YPtSi3 (P2/m); DFT-r2SCAN; occupation n_4d per Y atom 2.2; E_F-referenced center of mass of the occupied Y 4d partial DOS -2.88 eV; occupation n_5d per Pt atom 8.9; E_F-referenced center of mass of the occupied Pt 5d partial DOS -4.92 eV; occupation n_3p per Si atom 2.8; E_F-referenced center of mass of the occupied Si 3p partial DOS -4.05 eV
C28H20CuN6O8S2 (#2); r2SCAN+rVV10; S quadrupolar coupling constant C_Q (absolute value) 31.5 MHz; highest ν_NQR(S) 18.2 MHz